First-principles data

Formula & Space group & System & Method & Remark & Calculated direct gap E_g^dir [eV] & experiment \\
\hline
CsDyCdSe3 & Cmcm & - & B3LYP & 4f levels left out & 3.27 & band gap 2.51 eV (single crystal, (001) face) \\
La4FeSb2Se10 & Pbcm & r2SCAN+rVV10 optimized structure & r2SCAN0 & - & 2.61 & - \\
B6P (boron subphosphide) & R-3m & at the r2SCAN geometry & r2SCAN0 & - & 4.30 & - \\
KAg2PS4 & I-42m & - & HSEsol & - & 2.79 & - \\
Ag7PbP3S12 & P21/c & on the r2SCAN structure & G0W0 from r2SCAN, plus r2SCAN's shift by spin-orbit coupling & - & 2.54 & - \\
PbFeO(BO3) & Pnma & - & r2SCAN meta-GGA & - & 1.60 & - \\
T′-neodymium copper oxide & I4/mmm & based on the r²SCAN + U crystal structure & HSE06 hybrid DFT & 4f levels left out & 2.76 & - \\
LiBaB9O15 & R-3c & on the r2SCAN structure & DD-RSH-CAM with spin-orbit coupling & - & 10.35 & - \\